Simulation summary

- indium zinc oxide (amorphous, 1 In per 5 Zn), Zn atom (bonded to 4 O; 3.87 Å from the defect) at interstitial H (charge -1; as H on metal; nearest metals Zn at 1.6 Å, Zn at 1.7 Å, Zn at 2.4 Å, Zn at 2.6 Å and Zn at 3.1 Å): r2SCAN meta-GGA (remark: such values missed their lab check; a learned potential made the glass; usually not the lowest form at this charge) electric quadrupole interaction constant C_Q(⁶⁷Zn) 12.1 MHz, quadrupolar asymmetry parameter η_Q 0.70
- hydroxylated α-cristobalite SiO2(101) with 4.9 single silanols per nm², etch step (*CH2)(*O)2SiF + H2O(g) → (*O)2SiF(OH) + *CH3 (H2O breaking the Si-C back bond; CH2 in place of one of the site's O neighbours), simulation cell with a 1.63 nm² cross-section parallel to the surface: transition-state theory on rev-vdW-DF2//r2SCAN+rVV10 (remark: r2SCAN+rVV10 missed its lab check on barriers) log10 r (r in s⁻¹ per free site) from the gas phase at 1 Torr, 25 °C -29.5, log10 r (r in s⁻¹ per free site) from the gas phase at 1 Torr, 250 °C -16.0, log10 r (r in s⁻¹ per free site) from the gas phase at 1 Torr, 600 °C -8.8, log10 of the rate coefficient in s⁻¹ for crossing the activation barrier from the adsorbed state, 25 °C -27.0, log10 of the rate coefficient in s⁻¹ for crossing the activation barrier from the adsorbed state, 250 °C -10.2, log10 of the rate coefficient in s⁻¹ for crossing the activation barrier from the adsorbed state, 600 °C -1.2
- amorphous InGaZnO4 of low density (4.75 g/cm³), Ga atom (bonded to 5 O at 1.85 to 2.02 Å), defect-free, quenched sample 6: r2SCAN with semicore states (remark: such values missed their lab check; a learned potential made the glass) ⁷¹Ga quadrupole coupling constant (C_Q) -11.2 MHz
- Cl-terminated Si(100)-(2×1), one Cl per surface dimer atom, reaction Cl* + aniline → NHPh* + HCl, 1.18 nm² slab cell, gas phase at 10 Pa: transition-state theory on r2SCAN+rVV10 (remark: not checked against measurements) −k_B d ln k_des/d(1/T) of the gaseous product at 250 °C 0.15 eV, log₁₀ of the Arrhenius prefactor for desorption of the gaseous reaction product, in s⁻¹, at 250 °C 13.5, log10 k in s⁻¹ for the product desorption step at 250 °C 12.0
- a-InGaZnO (In:Ga:Zn = 1:4:1), O atom (bonded to 1 In, 1 Ga and 1 Zn; 2.90 Å from the defect) at an O vacancy holding one H (charge +1; as H on metal; the missing O was bonded to 3 Ga; nearest metals Ga at 1.8 Å, Ga at 2.3 Å, Ga at 2.8 Å, Ga at 3.0 Å and Ga at 3.1 Å): LAK on r2SCAN geometries (remark: such values missed their lab check; a learned potential made the glass) ¹⁷O C_Q 5.27 MHz
- hydroxyl-covered (0001) face of alpha-Al2O3 bearing 15.3 bridged OH groups per square nanometre, Al atom (in CH3AlCl; bonded to C and Cl, and to 3 O of the surface) of the adsorbed product of the step O-H* + AlMe2Cl → O-AlMeCl* + CH4, adsorbed at an areal density of 0.73/nm²: r2SCAN ΔSCF on r2SCAN+rVV10 geometries (remark: not checked against measurements; the product may have lower forms) Al 2p3/2 core-level shift (CLS) referenced to Al coordinated by 2 C and Cl in the free AlMe2Cl molecule -2.66 eV, initial-state part of the Al 2p3/2 shift (relative to Al bonded to 2 C and Cl in gaseous AlMe2Cl) -1.61 eV, final-state (screening) part of the Al 2p3/2 shift (relative to Al bonded to 2 C and Cl in gaseous AlMe2Cl) -1.05 eV
- tetragonal P42/nmc phase of ZrO2 with Al (6.25% of cation sites) and Gd (6.25% of cation sites), charge-balanced by vacancies on 3.12% of the O sublattice, fully relaxed, single Zr28Al2Gd2O62 SQS: DFT (PBEsol) (remark: not checked against measurements; 4f levels left out) theoretical bandgap energy (counting any defect levels) 3.89 eV
- gaseous BiCl: ωB97M-V//PBE0-D3(BJ) (remark: spin-orbit coupling is treated only roughly) ground-state spin multiplicity (2S+1) 3